BeZnS₂ [P3m1]
functional: DFT-PBEsol
long-wavelength refractive index (mean over directions): 2.388
birefringence (extraordinary less ordinary index): 0.065

C [Fd3̄m], -1% biaxial strain parallel to (001)
functional: DFT-PBEsol
long-wavelength refractive index (mean over directions): 2.418
birefringence (extraordinary less ordinary index): 0.029
experiment: unstrained C (diamond, Fd-3m): refractive index = 2.419 (298 K); unstrained C (graphite, P63/mmc): size of the birefringence = 0.5 (single crystal)

ScGa₂AlN₄ [P4̄2m]
functional: DFT-PBEsol
long-wavelength refractive index (mean over directions): 2.450
birefringence (extraordinary less ordinary index): -0.022

half-Heusler HfPtGe [F-43m]
functional: DFT-PBEsol
long-wavelength refractive index (mean over directions): 4.105
birefringence (extraordinary less ordinary index): 0.000